{"compound": "Mg3VRh4", "space_group": "R-3m", "system": "(10-10) slab, film thickness 6.2 Å", "method": "r²SCAN", "mean distance to the nearest neighbour [Å]": 2.484, "distance between the film's outermost nuclei [Å]": 5.655, "shortest distance between two atoms [Å]": 2.249}